Calculations on C replacing O neighboring C replacing O (C_O–C_O) in HZO (Pc, monoclinic) (polar orthorhombic phase, Hf and Zr in alternate (001) planes, charge +1, spin 1/2, on the O site with 2 Hf and 2 Zr at a mean 2.19 Å and the O site with 2 Hf and 2 Zr at a mean 2.19 Å, about C1 symmetry, nucleus: Zr with 5 O at 2.04 to 2.25 Å and 2 C at 2.24 to 2.27 Å, 2.24 Å from the atom with the most spin) with HSE06 (remark: hardly checked against measurements for such a metal; this charge is never the stable one; much of the isotropic part may be the PAW potential's error; the isotropic part is numerically unsure by about 3 MHz; the orbital term is left out, and may be large; the isotropic part lacks core polarization) yield a ⁹¹Zr principal hyperfine coupling constant of smallest magnitude of 11.6 MHz, a ⁹¹Zr hyperfine interaction tensor eigenvalue of second-largest magnitude of 34.6 MHz and a ⁹¹Zr hyperfine interaction tensor eigenvalue of greatest magnitude of 47.6 MHz. Calculations on Cl on O's site next to Si on Zr's site in monoclinic ZrO2 (P21/c) (charge 0, spin 1/2, on the O site with 3 Zr at a mean 2.09 Å, about C1 symmetry, nucleus: Zr with 7 O at 2.07 to 2.27 Å, 3.18 Å from the atom with the most spin) with HSE06 (remark: hardly checked against measurements for such a metal; this charge is never the stable one; much of the isotropic part may be the PAW potential's error; the isotropic part is numerically unsure by about 3 MHz; the orbital term is left out, and may be large; the isotropic part lacks core polarization) yield a ⁹¹Zr principal hyperfine coupling constant of smallest magnitude of 18.0 MHz, a ⁹¹Zr hyperfine interaction tensor eigenvalue of second-largest magnitude of 36.4 MHz and a ⁹¹Zr hyperfine interaction tensor eigenvalue of greatest magnitude of 42.9 MHz.